Simulation summary

step from cyclo[C(CHC)CHCHCHCHCH]* and O* (initial state) to cyclo[C(CC)CHCHCHCHCH]* and OH* (final state) on the Mo(111) facet; optB88-vdW//rev-vdW-DF2 (remark: not checked against measurements); reaction energy (each species adsorbed separately) 0.55 eV
rutile SnO2 (space group P42/mnm), F on O's site, charge +1, no free-carrier scattering, 1e20 defects/cm³, averaged over directions; r²SCAN + T-matrix and Boltzmann transport (remark: this method missed its lab check on dopants that give free carriers; the defect's scattering is probably a little low); lattice thermal conductivity at 300 K (with only the defect's force-constant change) 43.2 W/(m K)